First-principles data

bare low-quartz SiO2(0001) closed by Si-O-Si bridges, band of the symmetric C-H stretch of CH3 bonded to N (2 modes per cell) at the reacting site after the step SiMe3(NMe2) → SiMe3* + NMe2*, cell area 1.4 nm² by DFT (PBEsol) (remark: not checked against measurements; the product may have lower forms) → infrared intensity (per cell, field normal to the surface) 43 km/mol
β-Si3N4(0001) covered with NH2 (6.0 nm⁻²) and NH (6.0 nm⁻²), band of the Si-N stretch of NH2 bonded to Si (2 modes per cell) at the reacting site before the step N-H* + SiMe3Cl → N-SiMe3* + HCl, cell area 1.5 nm² by DFT (PBEsol) (remark: not checked against measurements; rough, from few k-points) → infrared intensity (per cell, summed over both in-plane directions) 190 km/mol
clean 2×1-reconstructed Si(001) surface, band of the bend of SnH bonded to three Si (2 modes per cell) at the reacting site after the step AsH3(g) → AsH2* + H* (at the two atoms of one dimer (bare Si and bare Sn)), cell area 2.4 nm² by rev-vdW-DF2 (remark: not checked against measurements; the product may have lower forms) → infrared intensity (per cell, field normal to the surface) 0.3 km/mol